1. Zr-site-substituted SrZrO3 in the perovskite structure (4 Hf per 8 f.u.), single SQS cell, stress σ = 0, SG P-1, pseudocubic setting with a ≤ b ≤ c: PBEsol on r2SCAN+rVV10 geometries (remark: not checked against measurements) average Born effective charge of Hf along the a axis 5.79 e, average Hf Born charge Z* parallel to b 5.78 e, average c-axis Born charge of hafnium 5.78 e, average Born effective charge of O along the a axis -2.77 e, average O Born charge Z* parallel to b -2.78 e, average c-axis Born charge of oxygen -2.78 e